W2Mo3S9Se [Cm], sheet, 1 layer by PET-OMat-S+D3(BJ) (machine-learned potential) => cleavage energy 0.50 J m⁻²
InTe [R-3m], sheet, 3 layers by rVV10 => cleavage energy 0.33 J m⁻²
ZrSSe [P2/m, No. 10], two-dimensional crystal, N = 3 layers by rVV10 => cleavage energy 0.40 J m⁻²
VOF2 [Imm2, No. 44], two-dimensional crystal, N = 3 layers by MACE-MPA-0+D3(BJ) (machine-learned potential) => cleavage energy 0.27 J m⁻²
USbAsO6 [Cm, No. 8], two-dimensional crystal, number of layers: 1 by r²SCAN+D3(BJ) => cleavage energy 0.54 J m⁻²
Zr2TiS4Se2 [Cm, No. 8], two-dimensional crystal, number of layers: 1 by r²SCAN+D3(BJ) (remark: doubtful) => cleavage energy 0.36 J m⁻²
HfNb2Te6 [C2/m, No. 12], two-dimensional crystal, N = 2 layers by r²SCAN+rVV10 => cleavage energy 0.15 J m⁻²
MnCoO4 [C2/m, No. 12], two-dimensional crystal, number of layers: 1 by r²SCAN+D3(BJ) => cleavage energy 0.30 J m⁻²
ordered GaTe0.5S0.5 [P-3m1, No. 164], two-dimensional crystal, N = 2 layers by HSE06+D3 => cleavage energy 0.20 J m⁻²
BiSbSeTe2 [Cm, No. 8], two-dimensional crystal, N = 2 layers by r²SCAN+D3(BJ) => cleavage energy 0.32 J m⁻²
Sn3Se3S [P2_1/m, No. 11], two-dimensional crystal, number of layers: 1 by r²SCAN+rVV10 => cleavage energy 0.49 J m⁻²
NaH2I [P2_1/m, No. 11], two-dimensional crystal, N = 3 layers by PET-MAD-S 1.6+D3(BJ) (machine-learned potential) (remark: doubtful) => cleavage energy 0.13 J m⁻²
Hf2Zr2SnS10 [C2/m, No. 12], two-dimensional crystal, N = 2 layers by PET-OMat-S+D3(BJ) (machine-learned potential) => cleavage energy 0.41 J m⁻²
TeSeF [P-1, No. 2], two-dimensional crystal, N = 2 layers by rVV10 => cleavage energy 0.46 J m⁻²
TiSnPtSe6 [P312, No. 149], two-dimensional crystal, N = 4 layers by rVV10 => cleavage energy 0.37 J m⁻²
Ca2PbI6 [P-31m], sheet, 3 layers by MACE-MPA-0+D3(BJ) (machine-learned potential) => cleavage energy 0.18 J m⁻²